First-principles data

Crystal	Space group	Case	Theory	Remark	Result
quartz-type GeO₂	-	Si_Ge-V_Ge complex	HSE06 hybrid DFT	the host may rearrange around Si_Ge–v_Ge(-2); Si_Ge–v_Ge can rearrange into a lower defect	metastable transition level ε(-1/-2) measured from the VBM 3.62 eV; metastable transition level ε(-1/-2) measured down from the CBM 1.85 eV; metastable transition level ε(-2/-3) measured from the VBM 5.12 eV; metastable transition level ε(-2/-3) measured down from the CBM 0.35 eV
cubic CaF₂	-	La_Ca-Hᵢ complex	HSE06 hybrid DFT	La_Ca–H_i(+2) is lower with its parts further apart	metastable transition level ε(+2/+1) measured from the VBM 5.09 eV; metastable transition level ε(+2/+1) measured down from the CBM 4.36 eV
wurtzite AlN	-	Be_Al-Be_Al complex	PBE0	-	metastable transition level ε(0/-1) measured from the VBM 1.25 eV
polar orthorhombic HfO₂	#29	F_O-Sc_Hf complex	r2SCAN meta-GGA	-	metastable transition level ε(0/-1) measured from the VBM 4.93 eV; metastable transition level ε(-1/-2) measured from the VBM 4.72 eV
A-type La₂O₃	-	Sr_La-Hᵢ complex	r2SCAN meta-GGA	-	metastable transition level ε(0/-1) measured from the VBM 4.19 eV; metastable transition level ε(-1/-2) measured from the VBM 1.28 eV
ceria (CeO2)	Fm-3m	Sc on Ce's site	HSE06 hybrid DFT	the host may rearrange around Sc_Ce(+1)	metastable transition level ε(+1/0) measured from the VBM 0.79 eV; metastable transition level ε(+1/0) measured down from the CBM 2.73 eV
α-Al2O3	R-3c	interstitial H	r2SCAN meta-GGA	-	metastable transition level ε(+1/0) measured from the VBM 5.10 eV; metastable transition level ε(0/-1) measured from the VBM 4.18 eV
4H-SiC	#186	As_Si-P_C complex	HSE06 hybrid DFT	As_Si–P_C(+2) can rearrange into a lower defect	metastable transition level ε(+2/+1) measured from the VBM 2.57 eV; metastable transition level ε(+2/+1) measured down from the CBM 0.57 eV